Task: estimate the PET-OMat-S (machine-learned potential) result for Hg7S6Se (space group Imm2).
Answer: bulk modulus B0 47 GPa

Task: estimate the DFT (PBE) result for AuCoC2Se2 (space group No. 7) ((001) plane strained biaxially by -1%).
Answer: unit cell dimension a 5.370 Å, lattice constant b 5.570 Å, c-axis length 5.437 Å, crystallographic density Dx 8.944 g/cc, ⟨dNN⟩ 1.994 Å and smallest first-neighbour distance of carbon 1.937 Å